According to PBEsol on HSE06 geometries, Ag on Ga's site in InGaZnO4 in P2/m (Ga and Zn ordered in rows, charge -1, spin 1/2, about Cs symmetry, nucleus: Ag with 5 O at 2.09 to 2.23 Å, part of the defect and with the most spin) has a net spin within the atom's Voronoi cell of 0.411 electrons. At the r2SCAN on HSE06 geometries level, a carbon divacancy in 4H-SiC (4H polytype, charge +1, spin 1/2, on the hexagonal site of C and the quasi-cubic site of C, about Cs symmetry, nucleus: C with 4 Si at 1.86 to 1.90 Å, 1.86 Å from the atom with the most spin, mean of 2 alike) shows a net spin within the atom's Voronoi cell of 0.056 electrons.